Computed values

PBEsol on HSE06 geometries predicts that C in an interstitial position (C(i)) in zinc-blende SiGe (an ordered alloy, charge -1, spin 1/2, about Cs symmetry, nucleus: Ge with 4 Si at 2.37 to 2.40 Å, 3.72 Å from the atom with the most spin, mean of 2 alike) (remark: the isotropic part lacks core polarization) has a ⁷³Ge Fermi contact hyperfine interaction of -10.1 MHz and a ⁷³Ge axial hyperfine parameter b (defined by A∥ = a + 2b) of -1.12 MHz. HSE06 gives a vacancy of Ge next to a vacancy of Ge in diamond-cubic Ge [Fd-3m] (at the measured lattice, charge -3, spin 1/2, about C1 symmetry, nucleus: Ge with 4 Ge at 2.46 to 2.52 Å, 5.63 Å from the atom with the most spin) (remark: probably depends on the cell's size; sensitive to the k-mesh; rough, as it's sensitive to the k-mesh; the isotropic part lacks core polarization) a ⁷³Ge Fermi contact hyperfine interaction of -23.2 MHz and a ⁷³Ge axial hyperfine parameter b (defined by A∥ = a + 2b) of -2.00 MHz. HSE06 gives a N dopant on an O site (N(O)) in rutile GeO2 [P4_2/mnm] (charge +2, spin 1/2, about C1 symmetry, nucleus: Ge with 5 O at 1.76 to 2.18 Å and 1 N at 1.86 Å, 1.86 Å from the atom with the most spin) (remark: this charge is never the stable one; the isotropic part lacks core polarization) a ⁷³Ge Fermi contact hyperfine interaction of 15.2 MHz and a ⁷³Ge axial hyperfine parameter b (defined by A∥ = a + 2b) of 0.15 MHz. r2SCAN on HSE06 geometries predicts that Ge on Al's site in alpha-Al2O3 [R-3c] (charge -2, spin 1/2, about C3 symmetry, nucleus: Ge with 3 O at 2.05 Å, part of the defect and with the most spin) (remark: this charge is never the stable one; the isotropic part lacks core polarization) has a ⁷³Ge Fermi contact hyperfine interaction of 44.0 MHz and a ⁷³Ge axial hyperfine parameter b (defined by A∥ = a + 2b) of -44.5 MHz. PBEsol on HSE06 geometries gives a complex of a Ge dopant on an In site and a N dopant on an O site (Ge(In)–N(O)) in bixbyite In2O3 (charge +1, spin 1/2, on the In site with 6 O at a mean 2.18 Å, about C1 symmetry, nucleus: Ge with 5 O at 1.93 to 1.99 Å and 1 N at 1.96 Å, part of the defect, 1.96 Å from the atom with the most spin) (remark: this charge is never the stable one; the isotropic part lacks core polarization) a ⁷³Ge Fermi contact hyperfine interaction of 17.9 MHz and a ⁷³Ge axial hyperfine parameter b (defined by A∥ = a + 2b) of 0.25 MHz. DD-PBE0 on HSE06 geometries gives Ge on Si's site in α-quartz SiO2 [P3221] (charge -1, spin 1/2, about C1 symmetry, nucleus: Ge with 4 O at 1.80 to 1.92 Å, part of the defect and with the most spin) (remark: a lower, rearranged state exists; the isotropic part lacks core polarization) a ⁷³Ge Fermi contact hyperfine interaction of -781 MHz and a ⁷³Ge axial hyperfine parameter b (defined by A∥ = a + 2b) of -13.6 MHz. HSE06 predicts that Ge on N's site in wurtzite AlN [P63mc] (charge +1, spin 1, about Cs symmetry, nucleus: Ge with 4 Al at 2.28 to 2.42 Å, part of the defect and with the most spin) (remark: the isotropic part lacks core polarization) has a ⁷³Ge Fermi contact hyperfine interaction of 9.12 MHz and a ⁷³Ge axial hyperfine parameter b (defined by A∥ = a + 2b) of 16.4 MHz.